Simulation summary

Compound	Symmetry	Theory	Remark	Energy of mixing from BiSb3S6 and BiSb3Te6 in the P21/m structure [meV/atom]
Bi2Sb6Te9S3	Pm	DFT-r2SCAN	doubtful: it includes the strain energy of another functional's geometry	11.34